Simulation summary

formula; symmetry; theory; calculated band gap [eV]
TiPtS4; P2/m; LDA (VWN); 0.2